First-principles data

formula  symmetry  system  functional  result
zinc blende magnesium selenide  -  Ti dopant on a Mg site, site fraction 1/27  PBEsol+SOC  net spin moment of the cell 1.982 μB; largest spin moment on one atom 1.493 μB; largest orbital moment on one atom, in size 0.044 μB
Sc6As2S  #12  (010) slab, d_slab = 3.7 Å  BEEF-vdW  calculated band gap 0.00 eV